DFT results

Formula, Space group, Method, E_form [eV/atom]
Mn2Co4GaP, I41/amd, r²SCAN, -0.34
MoPt, Pmma, r2SCAN+D4, -0.36